We ran GGA-PBEsol on Zr4Ni4Si3Ge (Pm) and found that its formation energy is -0.96 eV per atom.
When NiAs-type SnIr (-0.75% biaxial strain in the (11-20) plane) is calculated with AM05, the calculated band gap is 0.00 eV.
When Sr2ZnN2O8 (C2/m) is calculated with HSE06, the calculated smallest direct gap is 5.444 eV.
When tetragonal RhFe2Zr3 (P4/mmm) is calculated with GGA-PBEsol, the lowest optical phonon at the zone centre (negative if imaginary) is 69.25 cm⁻¹.
When ZnMgSe2 (Pmc21) is calculated with HSE06, the mean electron effective mass is 0.17 electron masses.
When Mg3S2Te (P63mc) is calculated with LDA, the calculated smallest direct gap is 1.301 eV.
When monoclinic Al2CuS3I (Cm) is calculated with HSE06 (remark: doubtful), the mean electron effective mass is 0.51 electron masses.
We ran GGA-PBEsol on tetragonal HgMgSr2As4 (I-4m2) and found that its density of states within about 0.2 eV of the Fermi level is 0.166 states/eV per atom.